First-principles data

We ran CCSD(T)//PBE0-D3(BJ) on the gas-phase reaction BEt3 + H2S → BEt2(SH) + C2H6 (remark: not checked against measurements; the barrier from the reactants' complex may be much higher) and found that its ΔH‡ (298 K), one step, relative to separated reactants is 81.1 kJ/mol. We ran ωB97M(2)//PBE0-D3(BJ) on the gas-phase reaction Lu(OEt)3 → Lu(OH)(OEt)2 + C2H4 (remark: not checked against measurements) and found that its one-step enthalpic barrier at 298 K is 277.1 kJ/mol. We ran PBE0-D3(BJ)//ωB97X-D3(BJ) on the gas-phase silylation Mo((CH3)3CN)2(N(CH3)2)2 + Si2H6 → Mo((CH3)3CN)2(N(CH3)2)(SiH3) + SiH3N(CH3)2 (remark: not checked against measurements) and found that its enthalpy of activation at 298 K (singlet pathway, from separated reactants) is 57.7 kJ/mol. When the gas-phase abstraction Ru(C2H5)Cp(CO)2 + H → Ru(C2H4)Cp(CO)2 + H2 is calculated with PBE0-D3(BJ)//ωB97X-D3(BJ) (remark: the same calculation in ωB97M-V missed its lab check on activation energies), the enthalpy of the doublet transition state relative to the separated reactants at 298 K is 6.8 kJ/mol. We ran PW6B95-D3(BJ)//ωB97X-D3(BJ) on gas-phase silyl group transfer between BBr₃ and SiH₄ producing BBr₂SiH₃ and HBr (remark: not checked against measurements) and found that its enthalpy of activation at 298 K (singlet pathway, from separated reactants) is 143.3 kJ/mol. When the gas-phase reaction Si3H8 + H2O → SiH(SiH3)2(OH) + H2 is calculated with CCSD(T)//PBE0-D3(BJ) (remark: not checked against measurements; the barrier from the reactants' complex may be much higher), the ΔH‡ (298 K), one step, relative to separated reactants is 158.5 kJ/mol. When the gas-phase reaction Hacac → CH3CCC(CH3)O + H2O (Hacac: acetylacetone (enol)) is calculated with RPBE//PBE0-D3(BJ) (remark: the same calculation in ωB97M-V missed its lab check on main-group barriers), the enthalpy barrier at 298 K for one step is 343.4 kJ/mol. We ran r²SCAN-D4//ωB97X-D3(BJ) on the gas-phase reaction SiCl3(CH2CH2CH3) + SiH3OH → SiCl2(OSiH3)(CH2CH2CH3) + HCl (second reactant: a molecular model of a lone silanol, in its smallest model; surface modeled: silica) (remark: not checked against measurements; part of the path wasn't followed, so the barrier may be higher) and found that its enthalpy of activation at 298 K (singlet pathway, from separated reactants) is 55.5 kJ/mol.